Calculated properties

| compound | method | remark | highest occupied level relative to the bulk valence band maximum [eV] | lowest unoccupied level relative to the bulk conduction band minimum [eV] |
|---|---|---|---|---|
| Σ31 (651)[-111] symmetric tilt grain boundary in diamond-cubic Si | r2SCAN | from thin grains and few k-points, so it can be tenths of an eV off; may depend on the cell's size | -0.04 | 0.18 |